Simulation summary

C (Fd-3m), B on C's site next to S on C's site, in its lowest form at each charge; hybrid DFT (HSE06); (0/+) CTL above the VBM 3.81 eV; pressure derivative of the (+1/0) level position above the valence-band maximum 4 meV/GPa; ∂(E_CBM − ε(+1/0))/∂P 1 meV/GPa
Pb2ZrTiO6 (R3m, rhombohedral), iron interstitial defect (Fe_i); hybrid DFT (HSE06) (remark: a lower state may be missing; less sure for a partly filled d or f shell; a charge may not be stable; the host's gap is unsure; this method missed its lab check); (4+/5+) CTL above the VBM 0.23 eV; (4+/5+) CTL below the CBM 3.69 eV; (+/2+) CTL above the VBM 3.00 eV; (+/2+) CTL below the CBM 0.92 eV; (0/+) CTL above the VBM 3.14 eV; (0/+) CTL below the CBM 0.78 eV
Ge, phosphorus–vacancy pair (v_Ge–P_Ge), global-minimum configuration found for each charge state; DD-r2SCAN (remark: the spin is unsure); (2-/-) CTL above the VBM 0.41 eV; pressure derivative of the (-1/-2) level position above the valence-band maximum -2 meV/GPa; ∂(E_CBM − ε(-1/-2))/∂P 50 meV/GPa
zinc-blende CdS (F-43m), Pt on Cd's site; DD-RSH-CAM (remark: spin-orbit coupling matters here, and is left out; less sure for a partly filled d or f shell); (0/+) CTL above the VBM 1.11 eV; (0/+) CTL below the CBM 1.57 eV; (-/0) CTL above the VBM 2.15 eV; (-/0) CTL below the CBM 0.53 eV